Computed values

Compound & Space group & Case & Method & ΔE$_{f}$ [eV] \\
\hline
Hf2TiNb3N6 & P3m1 & neutral N vacancy (site 3 of 6), 48-atom cell, from the pure elements & SevenNet-l3i5 (machine-learned potential) & 2.1 \\